Computed values

crystal, system, theory, remark, net spin polarization N↑ − N↓ in charge state +4 [μB]
O vacancy decorated with 2 H near the interface of amorphous SiO₂ on amorphous InGaZnO₄ (model no. 2), "depth in a-SiO₂ = 1.7 Å, relative to interface 1", hybrid DFT (HSE06), one site in one model; the passivant doesn't stay bonded at the defect; its depth differs with its charge, 0.00